At the HSE06 level, NaMgAs (space group R-3m) shows a computed electronic band gap of 1.74 eV.
According to HSE06, CsSbSe2 (space group P2_1/c) has a computed electronic band gap of 1.92 eV.